Relaxed structures from a DFT study of an ordered monolayer of the alcohol C4H10O (R-OH → RO* + H*, R = butyl, H* on a surface anion) on bare monoclinic ZrO2(-111)

They can include metastable forms, forms that only their symmetry keeps from distorting, and reference structures, such as a clean host or a free molecule. Many lattices were held, and may come from another functional. Learned potentials proposed many of the starting structures, and made any amorphous part.

A slab (8 C, 20 H, 26 O and 12 Zr atoms), relaxed in rev-vdW-DF2 with the first 12 atoms held:
66
Lattice="6.3199 3.705 0 -5.6504 3.705 0 0 0 36" pbc="T T F"
O -3.968 3.232 1
O 5.032 4.147 1.446
O -1.214 4.237 1.537
Zr -2.443 2.347 1.899
O 2.582 4.364 1.926
O 1.8 2.027 2.142
Zr 3.832 2.599 2.155
Zr 0.589 0.353 2.428
Zr 0.657 3.833 2.431
O 0.226 5.848 2.948
O -0.562 2.257 3.149
O -3.377 3.098 3.498
O 3.761 2.956 4.144
O 1.044 3.903 4.523
O 0.249 0.314 4.745
Zr -0.1 5.772 5.06
Zr -0.27 2.303 5.334
O -1.393 4.169 5.268
Zr -3.368 3.558 5.517
O -2.227 1.725 5.593
Zr 2.789 3.865 5.781
O 1.809 1.863 6.106
O 1.646 5.692 6.307
O 4.566 2.977 6.643
O -0.228 2.725 7.389
O -3.041 3.62 7.728
O 2.45 3.742 7.893
Zr 1.508 1.76 8.269
Zr 4.552 3.294 8.613
Zr 2.065 5.717 8.605
O 0.256 0.161 8.7
O 0.08 5.149 8.792
Zr -1.271 3.585 8.971
O -2.191 1.571 9.146
O -2.346 5.475 9.353
O 0.477 2.673 9.959
H 0.207 2.064 10.672
O 2.064 5.84 10.705
H -2.893 2.753 11.072
O -2.036 3.338 11.147
H 0.315 4.991 11.346
H 0.29 6.782 11.266
C 0.922 5.897 11.534
H -1.795 5.301 11.763
C -2.307 4.389 12.102
H -3.39 4.614 12.08
H 3.063 4.778 13.001
C 1.256 5.967 13.021
H 1.592 3.84 13.234
H -4.544 3.209 13.252
H -0.763 3.86 13.505
C -1.861 3.988 13.499
C 2.089 4.786 13.523
H 0.3 6.008 13.576
H -2.287 3.003 13.752
H 3.79 2.302 14.263
H 2.271 1.444 14.507
C -2.28 5.024 14.542
C 2.291 4.835 15.037
H 2.705 5.808 15.349
H 2.978 4.053 15.394
H 1.335 4.708 15.569
H -0.759 4.56 16.035
C -1.853 4.662 15.963
H -2.294 3.705 16.282
H -2.165 5.43 16.687

A slab (8 C, 20 H, 26 O and 12 Zr atoms), relaxed in rev-vdW-DF2 with the first 12 atoms held:
66
Lattice="6.3199 3.705 0 -5.6504 3.705 0 0 0 36" pbc="T T F"
O -3.968 3.232 1
O 5.032 4.147 1.446
O -1.214 4.237 1.537
Zr -2.443 2.347 1.899
O 2.582 4.364 1.926
O 1.8 2.027 2.142
Zr 3.832 2.599 2.155
Zr 0.589 0.353 2.428
Zr 0.657 3.833 2.431
O 0.226 5.848 2.948
O -0.562 2.257 3.149
O -3.377 3.098 3.498
O 3.765 2.964 4.141
O 1.046 3.909 4.522
O 0.247 0.314 4.748
Zr -0.1 5.774 5.059
O -1.396 4.168 5.242
Zr -0.271 2.308 5.337
Zr -3.365 3.565 5.516
O -2.222 1.724 5.609
Zr 2.79 3.863 5.778
O 1.808 1.869 6.096
O 1.648 5.695 6.309
O 4.546 2.943 6.646
O -0.212 2.777 7.385
O -3.017 3.637 7.719
O 2.453 3.749 7.894
Zr 1.521 1.769 8.262
O 0.235 0.184 8.579
Zr 4.543 3.301 8.612
Zr 2.07 5.745 8.576
O 0.097 5.175 8.854
Zr -1.251 3.597 8.984
O -2.201 1.576 9.139
O -2.343 5.469 9.378
O 0.504 2.664 9.942
O 2.11 6.128 10.644
H 0.22 2.084 10.672
H -2.837 2.802 11.043
H 0.117 5.998 11.124
O -1.889 3.238 11.17
H 0.212 0.153 11.53
C 1.049 6.461 11.513
H -1.232 4.917 12.18
C -1.944 4.092 12.328
H 1.097 3.866 12.409
H 2.749 4.445 12.391
H -2.953 4.545 12.397
C 1.305 5.955 12.934
C 1.806 4.509 12.962
H -4.287 2.906 13.443
H -0.559 2.964 13.533
H 0.365 6.048 13.511
H -2.216 2.365 13.575
C -1.613 3.289 13.583
H 2.329 2.932 14.383
C 2.019 3.989 14.382
C -1.867 4.058 14.88
H -2.924 4.383 14.908
H 2.803 4.563 14.903
H -1.265 4.985 14.889
H 1.102 4.071 14.986
H -0.515 2.881 16.129
C -1.56 3.229 16.127
H -2.204 2.336 16.173
H -1.724 3.807 17.049

A slab (8 C, 20 H, 26 O and 12 Zr atoms), relaxed in rev-vdW-DF2 with the first 12 atoms held:
66
Lattice="6.3199 3.705 0 -5.6504 3.705 0 0 0 36" pbc="T T F"
O -3.968 3.232 1
O 5.032 4.147 1.446
O -1.214 4.237 1.537
Zr -2.443 2.347 1.899
O 2.582 4.364 1.926
O 1.8 2.027 2.142
Zr 3.832 2.599 2.155
Zr 0.589 0.353 2.428
Zr 0.657 3.833 2.431
O 0.226 5.848 2.948
O -0.562 2.257 3.149
O -3.377 3.098 3.498
O 3.766 2.966 4.141
O 1.046 3.91 4.523
O 0.246 0.315 4.751
Zr -0.1 5.776 5.059
O -1.395 4.166 5.237
Zr -0.272 2.31 5.341
Zr -3.363 3.564 5.516
O -2.221 1.722 5.61
Zr 2.791 3.864 5.776
O 1.808 1.872 6.091
O 1.649 5.696 6.309
O 4.536 2.928 6.647
O -0.221 2.779 7.397
O -2.997 3.632 7.716
O 2.448 3.763 7.893
Zr 1.521 1.765 8.242
O 0.23 0.187 8.502
Zr 4.545 3.309 8.613
Zr 2.074 5.759 8.562
O 0.105 5.189 8.924
Zr -1.24 3.596 9.013
O -2.201 1.575 9.151
O -2.355 5.48 9.352
O 0.521 2.629 9.96
H 1.085 3.205 10.509
O 2.121 6.206 10.625
H -2.916 3.086 10.991
H 0.148 6.753 11.048
O -1.941 3.455 11.183
C 1.149 6.69 11.531
H -4.905 4.02 11.831
H -1.847 1.664 12.241
C -1.479 2.707 12.323
H -0.379 2.667 12.285
H 0.53 4.853 12.49
C 1.064 5.783 12.758
H 2.093 5.48 13.026
H -3.059 3.526 13.537
C -1.969 3.366 13.608
H -1.523 4.372 13.684
H -0.67 6.613 13.773
C 0.406 6.446 13.968
H -5.475 3.747 14.11
H -2.117 1.544 14.761
H -0.567 2.369 14.93
C -1.658 2.545 14.861
H 0.209 4.607 15.125
C 0.595 5.63 15.246
H 1.664 5.543 15.496
C -2.154 3.212 16.145
H -3.238 3.403 16.097
H 0.084 6.088 16.107
H -1.659 4.18 16.31
H -1.963 2.582 17.027

A slab (4 C, 10 H, 25 O and 12 Zr atoms), relaxed in rev-vdW-DF2 with the first 12 atoms held:
51
Lattice="6.3199 3.705 0 -5.6504 3.705 0 0 0 36" pbc="T T F"
O -3.968 3.232 1
O 5.032 4.147 1.446
O -1.214 4.237 1.537
Zr -2.443 2.347 1.899
O 2.582 4.364 1.926
O 1.8 2.027 2.142
Zr 3.832 2.599 2.155
Zr 0.589 0.353 2.428
Zr 0.657 3.833 2.431
O 0.226 5.848 2.948
O -0.562 2.257 3.149
O -3.377 3.098 3.498
O 3.753 2.935 4.15
O 1.037 3.892 4.521
O 0.253 0.309 4.737
Zr -0.108 5.767 5.071
Zr -0.269 2.285 5.304
O -1.388 4.169 5.32
Zr -3.376 3.55 5.524
O -2.235 1.726 5.555
Zr 2.787 3.863 5.791
O 1.804 1.858 6.132
O 1.649 5.679 6.297
O 4.586 3.045 6.646
O -0.262 2.626 7.374
O -3.091 3.598 7.73
O 2.454 3.722 7.91
Zr 1.491 1.739 8.316
Zr 4.542 3.278 8.633
O 0.012 5.145 8.576
Zr 2.031 5.686 8.661
Zr -1.26 3.542 8.868
O -5.392 3.846 8.853
O -2.207 1.611 9.198
O -2.346 5.438 9.393
O 0.439 2.778 9.948
H 0.958 3.574 10.295
O 1.76 5.053 10.594
H -3.419 3.787 10.985
H 3.554 4.498 11.494
H -1.884 3.148 11.661
C 2.533 4.845 11.766
C -2.895 3.526 11.925
H -2.199 5.567 12.237
H 2.055 4.045 12.362
C 2.652 6.108 12.612
C -2.77 4.791 12.769
H 1.637 6.465 12.871
H 1.885 1.5 12.999
H -3.168 2.136 13.562
H -2.26 4.581 13.723

A slab (4 C, 10 H, 25 O and 12 Zr atoms), relaxed in rev-vdW-DF2 with the first 12 atoms held:
51
Lattice="6.3199 3.705 0 -5.6504 3.705 0 0 0 36" pbc="T T F"
O -3.968 3.232 1
O 5.032 4.147 1.446
O -1.214 4.237 1.537
Zr -2.443 2.347 1.899
O 2.582 4.364 1.926
O 1.8 2.027 2.142
Zr 3.832 2.599 2.155
Zr 0.589 0.353 2.428
Zr 0.657 3.833 2.431
O 0.226 5.848 2.948
O -0.562 2.257 3.149
O -3.377 3.098 3.498
O 3.774 2.994 4.138
O 1.054 3.922 4.523
O 0.247 0.328 4.746
Zr -0.101 5.783 5.053
O -1.4 4.169 5.152
Zr -0.275 2.321 5.348
Zr -3.363 3.612 5.503
O -2.202 1.731 5.678
Zr 2.788 3.86 5.781
O 1.783 1.912 6.116
O 1.665 5.711 6.305
O 4.483 2.842 6.642
O -0.175 2.987 7.399
O -2.922 3.707 7.615
O 2.482 3.816 7.923
O 0.186 0.282 8.093
Zr 1.564 1.778 8.324
Zr 2.09 5.858 8.472
Zr 4.598 3.404 8.573
Zr -1.265 3.643 8.944
O -2.171 1.649 9.185
O 0.243 5.351 9.153
O -2.228 5.551 9.31
O 0.416 2.63 9.984
O -3.75 3.592 10.014
H 0.92 3.17 10.621
H 0.428 0.375 11.39
C -4.211 3.624 11.357
H -1.628 3.19 11.496
H 2.565 1.7 11.756
H 2.02 6.294 11.754
H -0.596 5.424 12.081
C -3.25 4.424 12.237
C -1.905 3.719 12.43
C -0.773 4.653 12.849
H 0.171 4.105 13.004
H -2.021 2.904 13.167
H -3.722 4.613 13.218
H -1.012 5.17 13.793

A slab (4 C, 10 H, 25 O and 12 Zr atoms), relaxed in rev-vdW-DF2 with the first 12 atoms held:
51
Lattice="6.3199 3.705 0 -5.6504 3.705 0 0 0 36" pbc="T T F"
O -3.968 3.232 1
O 5.032 4.147 1.446
O -1.214 4.237 1.537
Zr -2.443 2.347 1.899
O 2.582 4.364 1.926
O 1.8 2.027 2.142
Zr 3.832 2.599 2.155
Zr 0.589 0.353 2.428
Zr 0.657 3.833 2.431
O 0.226 5.848 2.948
O -0.562 2.257 3.149
O -3.377 3.098 3.498
O 3.756 2.949 4.15
O 1.041 3.894 4.52
O 0.251 0.31 4.741
Zr -0.108 5.769 5.071
Zr -0.266 2.29 5.304
O -1.391 4.17 5.296
Zr -3.374 3.551 5.521
O -2.229 1.726 5.572
Zr 2.789 3.865 5.796
O 1.809 1.861 6.126
O 1.646 5.679 6.297
O 4.573 3.022 6.655
O -0.235 2.675 7.365
O -3.07 3.608 7.716
O 2.461 3.727 7.931
Zr 1.51 1.738 8.301
Zr 4.54 3.281 8.644
O 0.019 5.161 8.633
Zr 2.041 5.709 8.652
O 0.252 0.164 8.777
Zr -1.253 3.544 8.865
O -2.166 1.614 9.181
O -2.358 5.412 9.413
O 0.458 2.773 9.963
H 1.006 3.489 10.368
O 1.846 5.445 10.626
H 0.604 0.614 11.393
H -0.034 5.929 11.386
H -2.754 3.282 11.734
C 1.04 5.897 11.694
H 2.578 2.048 12.159
C -4.844 3.574 12.182
H 1.107 5.162 12.524
C -3.369 3.637 12.583
H 0.17 0.146 13.045
C -2.932 5.044 12.991
H -1.869 5.069 13.28
H -3.176 2.923 13.405
H 2.13 1.704 13.849

A slab (4 C, 10 H, 25 O and 12 Zr atoms), relaxed in rev-vdW-DF2 with the first 12 atoms held:
51
Lattice="6.3199 3.705 0 -5.6504 3.705 0 0 0 36" pbc="T T F"
O -3.968 3.232 1
O 5.032 4.147 1.446
O -1.214 4.237 1.537
Zr -2.443 2.347 1.899
O 2.582 4.364 1.926
O 1.8 2.027 2.142
Zr 3.832 2.599 2.155
Zr 0.589 0.353 2.428
Zr 0.657 3.833 2.431
O 0.226 5.848 2.948
O -0.562 2.257 3.149
O -3.377 3.098 3.498
O 3.776 3.005 4.14
O 1.053 3.923 4.519
O 0.246 0.324 4.742
O -1.403 4.168 5.15
Zr -0.105 5.781 5.059
Zr -0.27 2.313 5.326
Zr -3.365 3.607 5.506
O -2.196 1.732 5.689
Zr 2.781 3.866 5.787
O 1.791 1.91 6.108
O 1.664 5.71 6.308
O 4.466 2.839 6.65
O -0.133 3.014 7.353
O -2.932 3.71 7.624
O 2.488 3.828 7.943
O 0.166 0.296 8.076
Zr 1.563 1.783 8.326
Zr 2.087 5.885 8.511
Zr 4.574 3.402 8.578
Zr -1.208 3.667 8.872
O 0.189 5.333 9.027
O -2.197 1.703 9.215
O -2.255 5.524 9.335
O 0.386 2.637 9.968
O -4.082 3.615 10.109
H 0.173 1.897 10.569
H 1.717 4.782 11.041
H -2.376 3.212 11.276
C -3.423 3.603 11.364
H -3.339 4.642 11.736
H 3.211 4.586 11.974
C 2.167 4.943 12.038
C -4.156 2.728 12.38
H 1.121 6.795 12.46
H 1.414 3.033 12.776
C 1.383 4.101 13.043
H 0.324 4.408 13.07
H -3.69 2.881 13.372
H 1.789 4.209 14.062
